Task: estimate the DFT-HSE06 result for Na4Ag2Br3Cl3 (Amm2).
Answer: calculated energy band gap 3.23 eV

Task: estimate the r2SCAN+rVV10 result for cubic Cu2P (Fm-3m, no. 225).
Answer: E_f -0.12 eV per atom

Task: estimate the SevenNet-0 (machine-learned potential) result for rhombohedral SbAsP6 (R3, no. 146) (remark: doubtful: it relaxed to a cell whose proportions differ from the given one's by over 8%).
Answer: alloy formation enthalpy from the R3 parent compounds AsP3 and SbP3 -30.72 meV atom⁻¹

Task: estimate the r2SCAN+D3(BJ) result for orthorhombic SrAgAsO4 (Cmcm, no. 63).
Answer: calculated min. direct gap 2.802 eV

Q: What does GFN1-xTB (tight binding) give for rhombohedral Sn3Si2 (R-3m, no. 166) (remark: without LO-TO splitting)?
A: The highest Γ-point phonon frequency is 477 cm⁻¹.

Task: estimate the MACE-MPA-0 (machine-learned potential) result for orthorhombic Ga5AlN4Sb2 (Pmm2, no. 25).
Answer: E_f -0.19 eV per atom

Q: What does mTASK give for trigonal Al3PAs2 (P3m1, no. 156) (+1.6% isotropic strain within the (0001) plane)?
A: The calculated energy band gap is 2.65 eV.

Q: What does DFT-HSE06 give for Mg2Pb3 (R-3m) (remark: without LO-TO splitting)?
A: The highest Γ-point phonon frequency is 198 cm⁻¹.

Task: estimate the optB88-vdW result for orthorhombic Hf3TiIn (Imm2, no. 44).
Answer: N(E) within ~0.4 eV of EF 1.171 states/eV per atom

Task: estimate the vdW-DF3-opt2 result for MoNbV4 (F-43m).
Answer: V/N 14.5 Å3/atom

Q: What does PET-OMAD-S (machine-learned potential) give for monoclinic Ta2NbN3 (Cm, no. 8)?
A: The E_f is -1.36 eV per atom.

Task: estimate the PET-OMAD-S (machine-learned potential) result for monoclinic Cs2TiCl4Br2 (C2/m, no. 12) (lattice fixed to that of Cs2HfCl4Br2) (remark: without LO-TO splitting).
Answer: highest Γ-point phonon frequency 320 cm⁻¹